DFT results

Crystal  Space group  Theory  V/N [Å^3/atom]
Li4SSe  P4/mmm  PET-MAD-S 1.6 (machine-learned potential)  16.6
Cu1 Pt1 Sn8  C222, orthorhombic  PET-MAD-S 1.6 (machine-learned potential)  24.1